Computed values

[DFT-PBEsol] AlInPt2Mg4(11-20) surface in P-6m2, #187, 4.5 Å film: calculated E_gap = 0.00 eV
[PET-MAD-S 1.6 (machine-learned potential)] Ga3AlPt4Mg2 in Fmm2, #42: ΔE_f = -0.79 eV per atom
[DFT-PBEsol] Mg9Si5 in P63/m, #176, Mn_Si center (site 3 of 3), 1 in 10: electronic density of states near the Fermi level (within about 0.4 eV) = 0.349 states/eV per atom, degree of spin polarisation around E_F = -35.56 %, total spin magnetic moment of the cell = 3.593 μB, maximum local spin moment = 3.434 μB
[DFT-r2SCAN] AlIn3As4 in P-4m2, #115, V_As^{0} center (next to 2 Al and 2 In), 32-atom cell, from the pure elements: defect formation enthalpy ΔH_f = 3.52 eV
[DFT (LDA)] Ga3AlIn4S6Se2, freestanding sheet: average electron effective mass = 0.21 mₑ
[DFT-r2SCAN] L10 RhV: ΔE_f = -0.40 eV per atom
[OFR2] Sc2W2C3 in C2/m (remark: doubtful: it includes the strain energy of another functional's geometry): ΔE_f = -0.55 eV per atom
[DFT (LDA)] Al4CuRuW2 in Pmm2, #25, Cu_W^{0} center (14-fold site), 32-atom cell: electronic density of states near the Fermi level (within about 0.4 eV) = 0.471 states/eV per atom
[DFT-r2SCAN] W5Nb2Ta in I4/mmm, #139: cell parameter a = 4.540 Å, lattice constant c = 12.85 Å
[r2SCAN+rVV10] monoclinic wolframite scandium orthoniobate, Mo_Nb center, 1 in 4 (remark: doubtful: it includes the strain energy of another functional's geometry): substitutional energy = 3.42 eV
[DFT-PBEsol] Mo8Ti(010) surface in C2/m, #12, 4.4 Å film: calculated E_gap = 0.00 eV
[DFT-PBEsol] Sn2BaCs2S4(010) surface in C2/m, #12, 8.3 Å film: E_vac − E_CBM = 2.07 eV
[HSEsol] ThRhSb in F-43m, (110) surface, 11.7 Å film: E_vac − E_CBM = 3.25 eV
[DFT-HSE06] CuRuYLa in F-43m, #216: calculated E_gap = 0.00 eV
[DFT-HSE06] L12 titanium trialuminide(111) surface in Pm-3m, #221, 4.6 Å film (remark: doubtful): calculated E_gap = 0.34 eV; vs expt.: bulk TiAl3 (phase not stated): band gap = 0 eV (metallic, no gap)
[DFT-HSE06] AuTa4C2As in P-6m2, #187, Sb_As center, 1 in 4: electronic density of states near the Fermi level (within about 0.4 eV) = 0.287 states/eV per atom
[r2SCAN+rVV10] Zr3Zn3N in Fd-3m, Ga substituting for Zn (12-fold site), 1 in 12: electronic density of states near the Fermi level (within about 0.4 eV) = 0.590 states/eV per atom
[PBEsol+DMFT] PdCr3 in Pm-3n, #223: largest screened d-shell local moment in the paramagnetic phase = 0.613 μB, maximum equal-time d-shell moment = 2.174 μB, mass enhancement m*/m = 1.627
[PBEsol+DMFT] Nb3B4 in C2/m, #12, Na_Nb center (12-fold site), 1 in 15: largest screened d-shell local moment in the paramagnetic phase = 0.067 μB, maximum equal-time d-shell moment = 1.685 μB
[OFR2] Pt5CrP in P4/mmm, #123, Sb_Cr center, 1 in 4: electronic density of states near the Fermi level (within about 0.4 eV) = 0.605 states/eV per atom, degree of spin polarisation around E_F = 58.32 %, total spin magnetic moment of the cell = 11.31 μB, maximum local spin moment = 3.378 μB
[optB88-vdW] IrRhCoCu in P3m1, (11-20) surface, 7.9 Å film: electronic density of states near the Fermi level (within about 0.2 eV) = 1.292 states/eV per atom, degree of spin polarisation around E_F = -13.70 %, maximum local spin moment = 1.791 μB
[optB88-vdW] SnIn2YSe4 in P2/m, #10, Sb_Sn center, 1 in 4 (remark: doubtful: it includes the strain energy of another functional's geometry): substitutional energy = 0.43 eV
[DFT-HSE06] magnesium boronitride (Mg3BN3) in P4/mmm, #123: ΔE_f = -0.85 eV per atom
[DFT-r2SCAN] Ge3Se4(010) surface in C2/m, #12, 9.3 Å film: surface energy = 0.30 J m⁻²
[DFT-r2SCAN] AlGa4ScN6 in P3m1, #156: calculated max. energy gap near E_F = 2.765 eV, calculated occupied-unoccupied gap = 2.765 eV
[DFT-PBEsol] ZnSrBa2, (110) slab, about 8 Å thick: workfunction = 2.49 eV
[DFT-PBEsol] TiAl3-type InPd3 in I4/mmm, #139, Hg_In center, 1 in 8: substitutional energy = 1.12 eV
[DFT-HSE06] Sn4PbMgSe6 in P2/m, #10, V_Se^{0} center (site 2 of 4), 24-atom cell: calculated max. energy gap near E_F = 0.456 eV, calculated occupied-unoccupied gap = 0.456 eV
[PET-OMAD-S (machine-learned potential)] PdPt5Ge2Si in Amm2, #38: bulk elastic modulus = 205 GPa
[PET-MAD-S 1.6 (machine-learned potential)] Pt8Ba4As3P in C222, #21: highest phonon frequency at q = 0 for the cell used in the calculation = 496.2 1/cm, BaPt2P–BaPt2As mixing energy (I41/amd endmembers as reference) = -2.220 meV atom⁻¹
[GFN1-xTB (tight binding)] GeSi2N4 in P21/m, #11: mean atomic volume = 11.8 Å3/atom
[WC] Fe6CoPt in P4/mmm, Mn substituting for Fe (site 3 of 3), 16.7% Mn: electronic density of states near the Fermi level (within about 0.4 eV) = 0.934 states/eV per atom, degree of spin polarisation around E_F = -8.21 %, total spin magnetic moment of the cell = 18.03 μB, maximum local spin moment = 2.688 μB